Simulation summary

[ωB97M-V//r2SCAN+rVV10] (101̄0) LaCl₃ surface, reaction La(OiPr)2* + Cl* → La vacancy + LaCl(OiPr)2(g) at a top La atom (originally bonded to 8 Cl), 1.96 nm² slab cell (remark: not checked against measurements): etch product desorption energy = 5.76 eV
[HSE06-D3(BJ)//r2SCAN+rVV10] δ-ZnCl₂(100) surface, reaction Zn(C2H5)2* → Zn vacancy + Zn(C2H5)2(g) at a top Zn atom (originally bonded to 4 Cl), 1.82 nm² slab cell (remark: not checked against measurements; a state may be metastable): etch product desorption energy = 1.52 eV
[rev-vdW-DF2//r2SCAN+rVV10] (100) HfF₄ surface, reaction HfI4* → Hf vacancy + HfI4(g) at a top Hf atom (originally bonded to 6 F), 1.52 nm² slab cell (remark: not checked against measurements): etch product desorption energy = 1.19 eV
[r2SCAN+rVV10] (101̄4) MgCl₂ surface, reaction Mg(NH3)* + 2 Cl* → Mg vacancy + MgCl2(NH3)(g) at a top Mg atom (originally bonded to 5 Cl), 1.56 nm² slab cell (remark: not checked against measurements): etch product desorption energy = 3.22 eV
[RPBE//r2SCAN+rVV10] fluorinated hexagonal wurtzite (P6_3mc) ZnO(101̄0) with 11.9 F/nm², reaction ZnBr* + F* → Zn vacancy + ZnFBr(g) at a top Zn atom (originally bonded to 4 F and 1 O), 1.34 nm² slab cell (remark: not checked against measurements; the surface is metastable, as it has a lower form): etch product desorption energy = 1.10 eV
[RPBE//r2SCAN+rVV10] glassy AlF₃, reaction Al(NMe2)* + 2 F* → Al vacancy + AlF2(NMe2)(g) at a top Al atom (originally bonded to 5 F), 1.39 nm² slab cell (remark: not checked against measurements; one site of one small amorphous model): etch product desorption energy = 1.79 eV
[ωB97M-V//r2SCAN+rVV10] a-Al₂O₃ with 7.2 F/nm², reaction Al(Me2amd)2* + F* → Al vacancy + AlF(Me2amd)2(g) (Me2amd = N,N'-dimethylacetamidinate) at a top Al atom (originally bonded to 2 O and 2 F), 1.11 nm² slab cell (remark: not checked against measurements; crowded by its periodic images; one patch of a glass that a learned potential made; the surface is metastable, as it has a lower form): etch product desorption energy = 3.21 eV
[rev-vdW-DF2//r2SCAN+rVV10] clean NiO(100), reaction Ni(HCOO)2* + 2 H* (on O) → Ni vacancy holding 2 H + Ni(HCOO)2(g) at a top Ni atom (originally bonded to 5 O), 1.38 nm² slab cell (remark: not checked against measurements; another spin state is close in energy): etch product desorption energy = 2.93 eV